Computed values

zinc-blende SiGe (F-43m), Si-site Y (Y_Si), -1 charge state in the ordered alloy by r2SCAN (remark: leaves out electrons in basins with no nucleus) => average Bader charge of 5 Si atoms 4.6 Å from the defect center 0.34 e, average Bader charge of 2 Si atoms 6.2 Å from the defect center 0.35 e
interstitial Sr in amorphous InGaZnO4, total charge +2, sample mean over the set of cells by HSE06 on r²SCAN geometries (remark: not checked against measurements; a learned potential made the glass) => energy barrier to migrate 10 Å from the most stable site 3.21 eV